Calculated properties

a single H adatom on Hf(0001)
functional: r2SCAN+rVV10
remark: not checked against measurements; the slab's magnetism may be an artefact
adsorption energy referenced to the isolated gas-phase atom (negative if bound): -3.631 eV

individual Mo adatom on Pt(111) at +3% (tensile) in-plane biaxial strain
functional: r2SCAN+rVV10
remark: this method missed its lab check on metal adatoms; the slab's magnetism may be an artefact
adsorption energy referenced to the isolated gas-phase atom (negative if bound): -5.088 eV